Calculated properties

With DFT (LDA), we obtain for Heusler LuNi2Sn a density of electronic states g(E) within roughly 0.2 eV on either side of the Fermi level of 0.627 states/eV per atom and a mean Fermi speed of 4.040 10⁵ m/s.

Calculations on Y2C (space group No. 166) (+1.5% [0001] uniaxial strain) with DFT-PBEsol yield a density of electronic states g(E) within roughly 0.2 eV on either side of the Fermi level of 0.919 states/eV per atom, a mean Fermi speed of 2.362 10⁵ m/s, an isotropically averaged Drude plasma energy of 2.622 eV, a free-carrier plasma energy in the ab plane of 2.974 eV, an orientation-averaged ρλ product of 17.69 10⁻¹⁶ Ω m² and a bulk resistivity × MFP, basal plane of 14.03 10⁻¹⁶ Ω m².